Task: estimate the HSE06 on r²SCAN+rVV10 geometries result for silicon-doped ZrO2, antipolar orthorhombic phase (Pbca), dopant concentration 6.25% of cation sites (clamped to the polar phase's (001) plane at -2% biaxial strain, in its own lowest orientation, one quasi-random Zr30Si2O64 cell) (remark: not checked against measurements).
Answer: theoretical band gap (counting any defect levels) 5.11 eV

Q: What does HSE06 on r²SCAN+rVV10 geometries give for Gd-doped tetragonal (P42/nmc) ZrO2 with Gd on 6.25% of cation sites and compensating vacancies on 1.56% of O sites (clamped to the polar phase's (001) plane at -3% biaxial strain, in its own lowest orientation, one quasi-random Zr30Gd2O63 cell) (remark: not checked against measurements; 4f levels left out)?
A: The theoretical band gap (counting any defect levels) is 5.46 eV.